Calculated properties

LiAlCl4 (space group P-42c) was studied in DFT-LDA, where its absorption length at 30.4 nm (TDDFT) equals 469.8 nm, its absorption length at 58.4 nm (TDDFT) equals 13.4 nm, its reflectivity at 30.4 nm (TDDFT) equals 0.24 %, its reflectivity at 58.4 nm (TDDFT) equals 6.8 % and its absorption length ratio L_abs(30.4 nm)/L_abs(58.4 nm) equals 35.2.
tetragonal NbBaO2N (space group P4mm) was studied in r2SCAN+rVV10, where its mass density equals 6.37 g cm⁻³ and its cohesive energy (E_coh) equals 6.49 eV per atom.
Within HSE, cubic elpasolite YNaCs2F6 is found to have a V/N of 18.9 Å³ per atom.
tetragonal Cd3Pt4Zr2Li6 (space group I4/mmm) (wavelength: 633, thickness: 10) was studied in GGA-PBEsol, where its lowest of the three principal plasma energies equals 4.17 eV, its ratio of the two largest principal plasma energies (smaller/larger) equals 1, its reflectivity R(λ = 633 nm) equals 65 %, its localised surface plasmon Q factor (−ε1/ε2) for 633 nm light equals 0.72, its perceptual lightness L* equals 82 and its CIELAB red–green component equals 0.00.